DFT results

At the harmonic transition-state theory on rev-vdW-DF2 level, SiHCH3(ads) → SiCH3(ads) + H(ads) on the W(110) surface (remark: this method missed its lab check on barriers) shows a log10 of the forward rate constant in s⁻¹ at 200 °C of 13.0, a log10 of the forward rate constant in s⁻¹ at 300 °C of 13.0, a log10 of the forward rate constant in s⁻¹ at 400 °C of 13.1 and a lg(k_rev/s⁻¹) at 300 °C, site-normalised, unit coverages of 9.3.
At the harmonic transition-state theory on RPBE//rev-vdW-DF2 level, the reaction Ni(CH3CH(CH3)NC(CH3)NC(CH3)CH3)(iPr-amd)* → Ni(iPr-amd)* + CH3CH(CH3)NC(CH3)NC(CH3)CH3* on Ni-terminated δ-Ni2Si(100) (axes b < a < c) (iPr-amd: N,N'-diisopropylacetamidinate) shows a log10 of the forward rate constant in s⁻¹ at 200 °C of 11.9, a log10 of the forward rate constant in s⁻¹ at 300 °C of 12.0, a log10 of the forward rate constant in s⁻¹ at 400 °C of 12.2 and a lg(k_rev/s⁻¹) at 300 °C, site-normalised, unit coverages of -0.4.
At the harmonic transition-state theory on rev-vdW-DF2 level, CH3CNCH3(a) → CH3CNCH2(a) + H(a) on RhAl(110)-Al/Rh (remark: this method missed its lab check on barriers) shows a log10 of the forward rate constant in s⁻¹ at 200 °C of -0.2, a log10 of the forward rate constant in s⁻¹ at 300 °C of 1.9, a log10 of the forward rate constant in s⁻¹ at 400 °C of 3.5 and a lg(k_rev/s⁻¹) at 300 °C, site-normalised, unit coverages of 7.1.
At the harmonic transition-state theory on r2SCAN+rVV10//rev-vdW-DF2 level, the dissociation of Mo(N(CH3)2)(NH3)* into Mo(NH3)* and N(CH3)2* on Mo/N-terminated β-Mo2N(001) (remark: the same calculation in rev-vdW-DF2 missed its lab check on barriers) shows a log10 of the forward rate constant in s⁻¹ at 200 °C of 5.2, a log10 of the forward rate constant in s⁻¹ at 300 °C of 6.7, a log10 of the forward rate constant in s⁻¹ at 400 °C of 7.8 and a lg(k_rev/s⁻¹) at 300 °C, site-normalised, unit coverages of 10.1.
According to harmonic transition-state theory on optB88-vdW//rev-vdW-DF2, SiHF2(ads) → SiHF(ads) + F(ads) on the Ru(0001) surface (remark: the same calculation in rev-vdW-DF2 missed its lab check on barriers; further bonds break past the saddle) has a log10 of the forward rate constant in s⁻¹ at 200 °C of 0.8, a log10 of the forward rate constant in s⁻¹ at 300 °C of 2.9 and a log10 of the forward rate constant in s⁻¹ at 400 °C of 4.4.
At the harmonic transition-state theory on rev-vdW-DF2 level, the reaction IrCp(CO)2* + O* → Ir(CO)2* + cyclo[CH(O)CHCHCHCH]* on Ir(111) (remark: this method missed its lab check on barriers; the saddle is only one stage's, and another may be higher; DFT didn't follow the whole path) shows a lg(kf/s⁻¹) at 200 °C, site-normalised, unit coverages of -2.3, a lg(kf/s⁻¹) at 300 °C, site-normalised, unit coverages of 0.5, a lg(kf/s⁻¹) at 400 °C, site-normalised, unit coverages of 2.4 and a lg(k_rev/s⁻¹) at 300 °C, site-normalised, unit coverages of 2.2.
According to harmonic transition-state theory on RPBE//rev-vdW-DF2, *Ta(C2H5)F4 → *Ta(C2H4)F4 + *H on Al3Ta(110) (Al-terminated) (remark: the barrier may be too low, as DFT didn't follow the whole path) has a log10 of the forward rate constant in s⁻¹ at 200 °C of 5.1, a log10 of the forward rate constant in s⁻¹ at 300 °C of 6.4, a log10 of the forward rate constant in s⁻¹ at 400 °C of 7.3 and a lg(k_rev/s⁻¹) at 300 °C, site-normalised, unit coverages of 7.8.
At the harmonic transition-state theory on RPBE//rev-vdW-DF2 level, dissociation of adsorbed CO2 into adsorbed CO and an adsorbed O atom on Al-terminated γ-TiAl(110) shows a log10 of the forward rate constant in s⁻¹ at 200 °C of 12.7, a log10 of the forward rate constant in s⁻¹ at 300 °C of 12.8, a log10 of the forward rate constant in s⁻¹ at 400 °C of 12.9, a lg(k_rev/s⁻¹) at 300 °C, site-normalised, unit coverages of -0.6 and a common logarithm of the reaction probability per molecule striking the surface from the gas at 300 °C of -1.9.
At the harmonic transition-state theory on RPBE//rev-vdW-DF2 level, O loss from CH3C(O)2CHC(CH3)O* to give acac* + O* on Mo(111) (acac: acetylacetonate) shows a log10 of the forward rate constant in s⁻¹ at 200 °C of 6.5, a log10 of the forward rate constant in s⁻¹ at 300 °C of 7.7, a log10 of the forward rate constant in s⁻¹ at 400 °C of 8.6 and a lg(k_rev/s⁻¹) at 300 °C, site-normalised, unit coverages of 1.3.
According to harmonic transition-state theory on r2SCAN+rVV10//rev-vdW-DF2, iodine transfer from adsorbed SiI3OC(CH3)(CHC(CH3)(O)) to the Ru/Si-terminated (110) surface of CsCl-structured RuSi (forming SiI2OC(CH3)(CHC(CH3)(O))* + I*) (remark: the same calculation in rev-vdW-DF2 missed its lab check on barriers; a lower, chelated state may have been missed; it probably has a faster way to split) has a log10 of the forward rate constant in s⁻¹ at 200 °C of 10.9, a log10 of the forward rate constant in s⁻¹ at 300 °C of 11.1 and a log10 of the forward rate constant in s⁻¹ at 400 °C of 11.4.
According to harmonic transition-state theory on optB88-vdW//rev-vdW-DF2, *SiFI2 → *SiFI + *I on NbSi2(10-12) (Si-terminated) (remark: the same calculation in rev-vdW-DF2 missed its lab check on barriers; the saddle has no imaginary mode on a rigid slab; the barrier may be too low, as DFT didn't follow the whole path) has a log10 of the forward rate constant in s⁻¹ at 200 °C of 10.1, a log10 of the forward rate constant in s⁻¹ at 300 °C of 10.5, a log10 of the forward rate constant in s⁻¹ at 400 °C of 10.8 and a lg(k_rev/s⁻¹) at 300 °C, site-normalised, unit coverages of 7.1.
According to harmonic transition-state theory on optB88-vdW//rev-vdW-DF2, the reaction RhF4* → RhF3* + F* on Rh(111) (remark: the same calculation in rev-vdW-DF2 missed its lab check on barriers) has a log10 of the forward rate constant in s⁻¹ at 200 °C of 6.1, a log10 of the forward rate constant in s⁻¹ at 300 °C of 7.4, a log10 of the forward rate constant in s⁻¹ at 400 °C of 8.3 and a lg(k_rev/s⁻¹) at 300 °C, site-normalised, unit coverages of 8.7.